DFT results

RbCd2 (#194), temperature: 100 by PET-OMAD, anharmonic (SCPH), on a structure that the potential relaxed and DFT didn't => lowest static frequency in the superlattice at 100 K by SCPH in a learned potential 14 cm⁻¹, static frequency of the softest mode that doubles the cell at 100 K by SCPH in a learned potential 16 cm⁻¹, static frequency of the lowest optical mode at Γ at 100 K by SCPH in a learned potential 37 cm⁻¹, anharmonicity σ, with zero-point motion, at 100 K by SCPH in a learned potential 0.46, volume at 100 K by SCPH in a learned potential 31.13 Å³ per atom, vibrational free energy at 100 K by SCPH in a learned potential -3.8 meV per atom